DFT results

Calculations on a neutral vacant Ga site (site 1 of 3) in Ga5N2As3 (space group C2) (30-atom cell, chemical potentials of the pure elements) with r2SCAN+D3(BJ) (remark: doubtful: it includes the strain energy of another functional's geometry) yield a formation energy of 3.60 eV. With PBEsol+DMFT, we obtain for the (100) surface plane of BaRuIrAs2 (space group I-4m2) (d_slab = 6.1 Å) a largest lasting moment of a d shell in the paramagnet of 0.238 μB, a largest instantaneous moment of a d shell of 1.508 μB and a mass enhancement of the quasiparticles of 1.126. With BEEF-vdW, we obtain for N incorporated on the Se sublattice (site 2 of 2) in W3Se2Te4 (space group P3m1) (1-in-8 replacement) (remark: doubtful: the moment doesn't fit the electron count, so bands are partly filled on this k-mesh) a net spin moment of the cell of 0.675 μB and a largest spin moment on one atom of 0.136 μB. With MACE-MPA-0 (machine-learned potential), we obtain for a neutral vacant O site (next to 1 Cd, 1 Mg and 2 Sn) in Mg3CdSn2O8 (space group Imm2) (28-atom cell, chemical potentials of the pure elements) a formation energy of 4.60 eV. Calculations on a neutral Rh antisite on the W site in WMoRh2Co4 (space group Amm2) (32-atom cell, chemical potentials of the pure elements) with PBEsol yield a formation energy of 1.40 eV. With PBEsol, we obtain for MoPt2Si2Ge (space group Pmc21) (remark: without LO-TO splitting) a highest zone-center phonon of 411 cm-1. With r²SCAN, we obtain for Cl substituting for Te (site 3 of 8) in Cd7ZnTe8 (space group P3m1) (1 in 24) a computed widest gap near the Fermi level of 0.954 eV and a computed gap between filled and empty levels of 0.000 eV. With CHGNet 0.3.0 (machine-learned potential), we obtain for the (100) surface plane of BaVAs2O8 (space group C2/m) (d_slab = 8.2 Å) a surface energy of 0.60 J/m2. Calculations on a two-dimensional structure of ZrTiSnS6 (space group R3) (N = 2 layers) with HISS (remark: doubtful: the cells may differ in a second way, such as a distortion that only some of them made, so their differences needn't come from the stated change) yield a computed band gap of 1.70 eV. Calculations on Zn3Cd5Hg2Se2Te8 (space group Pm) with PET-OMat-S (machine-learned potential) yield a bulk modulus of 37 GPa. With HISS, we obtain for the (100) surface of HfTaGe (space group I4/mmm) (7.7 Å film) a work function of 4.34 eV. With r²SCAN, we obtain for Hf2Al (space group P63/mmc) a formation energy of -0.31 eV/atom. With SevenNet-0 (machine-learned potential), we obtain for MgLaPd2 (space group R-3m) a formation energy of -0.79 eV/atom. With r²SCAN, we obtain for a neutral P self-interstitial in Ba2Pd6SiP (space group R-3m) (periodic cell with 30 atoms) a largest shift of a host atom of 0.964 Å. With TASK, we obtain for a two-dimensional structure of FeWO4Cl (space group P4/nmm) (N = 2 layers) (remark: not the ground state) an ionization potential of 8.83 eV. Calculations on UPt (space group R-3m) with mBEEF yield a magnetic moment of 0.23 μB/atom. When UPt (phase not stated) is measured, the saturation moment per atom is 0.225 μB (polycrystal, 4.2 K, sample dependent, 0.4 to 0.5).